DFT results

When MnRhGe in Ima2 is calculated with r²SCAN, the net transport spin polarization along the majority-spin direction is 26 %, the lowest Drude plasma frequency in any crystal direction is 2.09 eV, the maximum plasma frequency over all directions is 3.22 eV, the ρλ is 26.8 10⁻¹⁶ Ω m², the resistivity times electron mean free path along the axis where the product is smallest is 16.6 10⁻¹⁶ Ω m² and the product of bulk resistivity and mean free path along the least favourable axis is 46.7 10⁻¹⁶ Ω m².

We ran r²SCAN on WAlSi in P3<sub>2</sub>12 and found that its net transport spin polarization along the majority-spin direction is 0.00 %, its lowest Drude plasma frequency in any crystal direction is 2.58 eV, its maximum plasma frequency over all directions is 4.10 eV, its ρλ is 18.0 10⁻¹⁶ Ω m², its resistivity times electron mean free path along the axis where the product is smallest is 12.0 10⁻¹⁶ Ω m² and its product of bulk resistivity and mean free path along the least favourable axis is 23.9 10⁻¹⁶ Ω m².